Simulation summary

HSE06 run on H adatom on free-standing monolayer 2H-WSe2 (remark: the same atoms are lower as another defect; such sites, shapes and spins missed their lab check) finished: height of the H atom above the sheet's outer atomic plane (charge 0) = 1.15 Å, Bader charge of the H atom (charge 0) = -0.08 e, net spin moment (charge -1) = 0.0 μB, distance from the H atom to its nearest neighbour, Se (charge -1) = 1.63 Å, height of the H atom above the sheet's outer atomic plane (charge -1) = 1.19 Å, Bader charge of the H atom (charge -1) = -0.20 e
HSE06 run on adatom of H on the Se face on free-standing monolayer MoSSe (Janus 2H) (remark: the same atoms are lower as another defect; such sites, shapes and spins missed their lab check) finished: height of the H atom above the sheet's outer atomic plane (charge 0) = 1.16 Å, Bader charge of the H atom (charge 0) = -0.07 e, net spin moment (charge -1) = 0.0 μB, distance from the H atom to its nearest neighbour, Se (charge -1) = 1.59 Å, height of the H atom above the sheet's outer atomic plane (charge -1) = 1.17 Å, Bader charge of the H atom (charge -1) = -0.17 e